Computed values

Si-I, F-N pair (F_i–N_Si) by HSE06 hybrid DFT (remark: shallow levels aren't counted) → charge state with the lowest formation energy at every EF in the gap 0 e
argutite (GeO2), H-Sb pair (H_i–Sb_Ge) by HSE06 hybrid DFT (remark: shallow levels aren't counted) → charge state with the lowest formation energy at every EF in the gap 2 e
zinc blende GaAs, Si-Si pair (Si_Ga–Si_Ga) by HSE06 hybrid DFT (remark: shallow levels aren't counted) → charge state with the lowest formation energy at every EF in the gap 2 e
CuAu-I ordered InGaAs2 (P-4m2), Te-Si pair (Te_As–Si_In), an ordered alloy by HSE06 hybrid DFT (remark: shallow levels aren't counted) → charge state with the lowest formation energy at every EF in the gap 2 e
InGaZnO4 (P2/m), Hf-Hf pair (Hf_In–Hf_In), an ordered alloy by HSE06 hybrid DFT (remark: shallow levels aren't counted) → charge state with the lowest formation energy at every EF in the gap 2 e
tungstenite (WS2) (P63/mmc), O-O pair (O_S–O_S) by HSE06 hybrid DFT (remark: shallow levels aren't counted) → charge state with the lowest formation energy at every EF in the gap 0 e
Ge-I, substitutional Si (Si_Ge) by HSE06 hybrid DFT (remark: shallow levels aren't counted) → charge state with the lowest formation energy at every EF in the gap 0 e